* (111) face of silicon with one OH grafted onto each outermost silicon atom, band of the O-H stretch of hydrogen-bonded OH bonded to Si (one mode per cell) at the reacting site after the step O-H* + HfCl4 → O-HfCl3* + HCl, cell area 1.2 nm²: rev-vdW-DF2 (remark: not checked against measurements; an idealized termination; the product may have lower forms) IIR per cell (E ⊥ surface) 96 km/mol
* SiO2(101) (α-cristobalite, 4.9 single silanols/nm²), band of the bend of OH bonded to Si (mixed with the rock of CH3 bonded to N; antisymmetric N-C stretch of CH3 bonded to N; the higher in wavenumber of 2 such; one mode per cell) at the reacting site after the step O-SiMe3* + ZrCp(NMe2)3 → O-Zr(C5H5)(NMe2)2* + SiMe3(NMe2) (earlier: SiMe3(NMe2) binds at O-H and loses NMe2 as HNMe2), cell area 1.6 nm²: r2SCAN+rVV10 (remark: not checked against measurements; the product may have lower forms) IIR per cell (E ⊥ surface) 56 km/mol
* β-Si3N4(0001) functionalized with NH2 at 6.0/nm² and NH at 6.0/nm², band of the antisymmetric Si-N stretch of NH bonded to two Si (2 modes per cell) at the reacting site before the step N-H* + HfBr4 → N-HfBr3* + HBr, cell area 1.5 nm²: r2SCAN+rVV10 (remark: not checked against measurements; less sure, as it couples to atoms that were held) IIR per cell (E ⊥ surface) 5.6 km/mol
* amorphous InGaZnO4 with 6.9 OH/nm², band of the rock of CH3 bonded to Sn (the lower in wavenumber of 2 such; 3 modes per cell) at the reacting site before the step O-SnMe3* + H2O → O-SnMe2(OH)* + CH4 (earlier: SnMe4 binds at O-H and loses Me as CH4), cell area 1.2 nm²: rev-vdW-DF2 (remark: not checked against measurements; one small patch, and a learned potential made the glass) IIR per cell (E ⊥ surface) 1.7 km/mol
* bare monoclinic HfO2(-111), band of the skeletal bend at Si bonded to two C, N and O (mixed with the antisymmetric Hf-O stretch of O bonded to two Hf and Si; the higher in wavenumber of 2 such; one mode per cell) at the reacting site after the step SiMe2(NMe2)2 → SiMe2(NMe2)* + NMe2*, 1.3 nm² cell: rev-vdW-DF2 (remark: not checked against measurements; the product may have lower forms; less sure, as it couples to atoms that were held) IIR per cell (E ⊥ surface) 5.5 km/mol
* Ru(0001) with 0.25 ML of O in hcp hollows, (2×2), band of the symmetric C-H stretch of CH3 bonded to In (2 modes per cell) at the reacting site after the step InMe3 → InMe2* + Me*, cell area 1.0 nm²: PBEsol (remark: not checked against measurements; another conformer than in r2SCAN+rVV10; the product may have lower forms) IIR per cell (E ⊥ surface) 3.5 km/mol
* bare GaN(10-10), band of the antisymmetric Ga-N stretch of N bonded to three Ga and Hf (mixed with the motion of the slab's own bonds; Ga-N stretch of N bonded to three Ga and Hf; the 2nd highest in wavenumber of 3 such; 2 modes per cell) at the reacting site after the step HfCl4 → HfCl3* + Cl*, cell area 1.0 nm²: PBEsol (remark: not checked against measurements; the product may have lower forms; rough, from few k-points) infrared band strength per cell, summed over the two in-plane axes 1800 km/mol
* bare Ir(111), band of the rock of NH2 bonded to two Ir (2 modes per cell) at the reacting site after the step N2H4 → NH2* + NH2* (N2H4 dissociates at its N-N bond), 1.0 nm² cell: PBEsol (remark: not checked against measurements; the product may have lower forms) IIR per cell (E ⊥ surface) 0.0 km/mol
* O-covered Mo(110) (2×1, 0.5 ML, threefold hollows), band of the skeletal bend at N bonded to two C and two Mo (mixed with the symmetric Mo-N stretch of N bonded to two C and two Mo; rock of CH3 bonded to N; the higher in wavenumber of 2 such; one mode per cell) at the reacting site after the step SiMe3(NMe2) → SiMe3* + NMe2*, cell area 1.1 nm²: rev-vdW-DF2 (remark: not checked against measurements; the product may have lower forms) IIR per cell (E ⊥ surface) 0.2 km/mol
* bare aluminum (111) substrate, band of the Mo-Cl stretch of Cl bonded to Mo (mixed with the Al-Cl stretch of Cl bonded to Al and Mo; one mode per cell) at the reacting site after the step MoO2Cl2 → MoO2Cl* + Cl*, cell area 1.1 nm²: PBEsol (remark: not checked against measurements; the product may have lower forms) IIR per cell (E ⊥ surface) 20 km/mol
* AlN(0001) surface with 75% of the surface Al sites terminated by OH and 25% by H2O, band of the O-H stretch of OH bonded to Al (one mode per cell), cell area 1.0 nm²: PBEsol (remark: not checked against measurements; the slab has an unscreened polarization field) IIR per cell (E ⊥ surface) 7.9 km/mol
* bare rhodium (111) substrate, band of the twist of NH2 bonded to two Rh (2 modes per cell) at the reacting site after the step N2H4 → NH2* + NH2* (N2H4 dissociates at its N-N bond), cell area 1.0 nm²: PBEsol (remark: not checked against measurements; the product may have lower forms) IIR per cell (E ⊥ surface) 0.0 km/mol
* hydroxylated α-Al2O3(0001), with 15.3 bridging OH per nm², band of the O-H stretch of OH bonded to two Al (the lower in wavenumber of 2 such; one mode per cell) at the reacting site before the step O-H* + SiPh(OMe)3 → O-SiPh(OMe)2* + MeOH, 1.4 nm² cell: PBEsol (remark: not checked against measurements) IIR per cell (E ⊥ surface) 6.7 km/mol
* hydroxylated hexagonal La2O3(0001) with 10.0 × 10¹⁴ OH per cm², band of the O-H stretch of hydrogen-bonded OH bonded to Hf and two La (one mode per cell) at the reacting site after the step O-HfCl3* + H2O → O-HfCl2(OH)* + HCl (earlier: HfCl4 binds at O-H and loses Cl as HCl), cell area 1.2 nm²: PBEsol (remark: not checked against measurements; one of several forms of this termination; the product may have lower forms; rough, from few k-points) infrared band strength per cell, summed over the two in-plane axes 2500 km/mol